| formula | space group | method | remark | calculated band gap [eV] |
|---|---|---|---|---|
| AcIn3 | Pm-3m | PBEsol | - | 0.00 |
| Ca<sub>2</sub>ZnC<sub>6</sub> | P-3m1 | r2SCAN+rVV10 | - | 0.00 |
| Zr<sub>3</sub>TaO<sub>3</sub>NS<sub>4</sub> | P2<sub>1</sub> | HSE06 | - | 3.12 |
| MgZnSb4 | Pc | HSE06 | - | 1.33 |
| MgCd<sub>7</sub>Te<sub>16</sub> | P-1 | r2SCAN+rVV10 | - | 0.77 |
| LaBO<sub>3</sub> | Cmcm | HSE06 | - | 6.14 |
| RuI<sub>3</sub> | Pmmn | HSE06 | - | 1.03 |
| MgRh<sub>2</sub>Se<sub>4</sub> | Fd-3m | r2SCAN+rVV10 | - | 0.88 |
| ErScZr<sub>2</sub>Ru<sub>4</sub> | P4mm | r2SCAN | 4f levels left out | 0.00 |
| YSi3O2 | P-3m1 | HSE06 | - | 1.28 |
| GeSb<sub>2</sub>Te<sub>4</sub> | R3m | HSE06 | without spin-orbit coupling | 0.40 |
| ZnCo2Se4 | Fd-3m | r2SCAN+rVV10 | - | 0.49 |